Calculated properties

Calculations on hydroxylated monoclinic HfO2(001) with 7.6×10¹⁴ bridging OH/cm², after adsorbing 1.9×10¹⁴ HF/cm² (1.05 nm² cell) with r2SCAN+rVV10 (remark: from a provisional projection) yield an initial mean ICOHP of intact O–Hf backbonds, surface O later bonded to 1 added H of -6.67 eV and a bond-averaged ICOHP for intact back bonds from surface O with 1 added H to neighboring Hf, after modification of -4.26 eV.